First-principles data

Task: estimate the r²SCAN on r²SCAN+rVV10 geometries result for a surface Cu atom (bonded to 9 Cu, and to F of the adsorbate; 0.1 Å above the adsorbate-free surface's top heavy atom; one of 3 alike) beside intact adsorbed GeF4 on bare Cu(111) (coverage 1.14 per nm²) (remark: at best metastable, as a reacted form is lower).
Answer: Bader charge of Cu (ground state) 0.22 e and Bader charge of Cu (with the core hole, counting its charge) 0.72 e

Q: What does r2SCAN give for Cu_i in amorphous HfO2 (total charge 0, sample mean over the set of cells) (remark: a learned potential made the glass; charge or spin leaves the guest in some cells; a saddle is unconfirmed; an electronic state is unsure)?
A: The Bader charge of Cu (at the transition state of migration) is 0.43 e, the net spin moment (at the transition state of migration) is 1 μB, the distance from Cu to its nearest atom (at the transition state of migration) is 1.87 Å and the strain energy of the glass (at the transition state of migration) is 1.33 eV.

Q: What does r2SCAN give for Cu_i in amorphous Hf2Si2O5N2 (total charge 0, sample mean over the set of cells) (remark: a learned potential made the glass; charge or spin leaves the guest in some cells)?
A: The Bader charge of Cu (at the transition state of migration) is 0.58 e, the net spin moment (at the transition state of migration) is 1 μB, the distance from Cu to its nearest atom (at the transition state of migration) is 2.09 Å and the strain energy of the glass (at the transition state of migration) is 1.23 eV.

Q: What does r2SCAN give for Cu substituted at the Ta position in non-crystalline Ta75Si25 (site-averaged) (remark: a learned potential made the glass)?
A: The Bader charge of Cu is -0.60 e, the Bader volume of Cu is 13.9 Å³, the magnetic moment of Cu is 0.0 μB and the distance from Cu to its nearest atom is 2.36 Å.

Q: What does r2SCAN give for interstitial Cu in W (No. 223)?
A: The Bader charge of Cu is -0.80 e, the magnetic moment of Cu is 0.0 μB, the relaxation volume is 15.9 Å³ and the shortest Cu-W distance is 2.23 Å.

Task: estimate the r2SCAN result for interstitial Cu in tantalum nitride TaN (No. 187).
Answer: Bader charge of Cu -0.22 e, magnetic moment of Cu 0.0 μB, relaxation volume 13.8 Å³, shortest Cu-N distance 1.86 Å and shortest Cu-Ta distance 2.36 Å

Task: estimate the r2SCAN result for Cu_i in amorphous GeSe (charge state q = +1, lowest-energy site per supercell, averaged over supercells) (remark: a learned potential made the glass).
Answer: Bader charge of Cu 0.33 e and net spin moment 0 μB

Task: estimate the r²SCAN+rVV10 result for one Cu atom on defect-free freestanding single-layer 1T-ZrS2 (adatom at its binding site).
Answer: Bader charge of Cu 0.48 e, shortest Cu-S distance 2.20 Å and shortest Cu-Zr distance 2.93 Å

Task: estimate the r2SCAN result for Cu_i in amorphous Al2SiO5 (total charge +1, sample mean over the set of cells) (remark: a learned potential made the glass).
Answer: Bader charge of Cu (at the start of migration) 0.71 e, net spin moment (at the start of migration) 0 μB, distance from Cu to its nearest atom (at the start of migration) 1.86 Å and strain energy of the glass (at the start of migration) 0.55 eV

Q: What does r2SCAN give for an extra Cu atom in amorphous SiO2 (charge 0, mean over cells) (remark: a learned potential made the glass)?
A: The Bader charge of Cu (at the start of migration) is 0.41 e, the net spin moment (at the start of migration) is 1 μB, the distance from Cu to its nearest atom (at the start of migration) is 1.92 Å and the strain energy of the glass (at the start of migration) is 3.70 eV.

Q: What does r2SCAN give for Cu_i in amorphous TeO2 (charge state q = +2, lowest-energy site per supercell, averaged over supercells) (remark: a learned potential made the glass)?
A: The Bader charge of Cu is 1.17 e and the net spin moment is 1 μB.

Q: What does r2SCAN give for Cu_i in amorphous Ta4N5 (largest-void insertion with ionic relaxation, mean of the per-site values) (remark: a learned potential made the glass)?
A: The Bader charge of Cu (at the easiest hop's saddle) is 0.35 e, the Bader volume of Cu (at the easiest hop's saddle) is 11.8 Å³, the magnetic moment of Cu (at the easiest hop's saddle) is 0.0 μB and the distance from Cu to its nearest atom (at the easiest hop's saddle) is 1.93 Å.

Task: estimate the r2SCAN result for interstitial Cu in a-SiN:H with 20 at.% H (charge state q = 0, lowest-energy site per supercell, averaged over supercells) (remark: the glass is a bond-switching model; the guest binds to a flaw of the glass in some cells).
Answer: Bader charge of Cu 0.44 e and net spin moment 1 μB

Task: estimate the r2SCAN result for Cu_i in amorphous Y2Si2O7 (total charge 0, sample mean over the set of cells) (remark: a learned potential made the glass).
Answer: Bader charge of Cu (at the start of migration) 0.12 e, net spin moment (at the start of migration) 1 μB, distance from Cu to its nearest atom (at the start of migration) 1.98 Å and strain energy of the glass (at the start of migration) 0.83 eV

Q: What does r2SCAN give for Cu substituted at the Ta position in non-crystalline Ru50Ta50 (site-averaged) (remark: a learned potential made the glass)?
A: The Bader charge of Cu is -0.22 e, the Bader volume of Cu is 13.2 Å³, the magnetic moment of Cu is 0.0 μB and the distance from Cu to its nearest atom is 2.60 Å.

Task: estimate the r2SCAN result for Cu_i in amorphous Ni50Ta50 (largest-void insertion with ionic relaxation, mean of the per-site values) (remark: a learned potential made the glass).
Answer: Bader charge of Cu (at rest) -0.57 e, Bader volume of Cu (at rest) 13.1 Å³, magnetic moment of Cu (at rest) 0.0 μB and distance from Cu to its nearest atom (at rest) 2.38 Å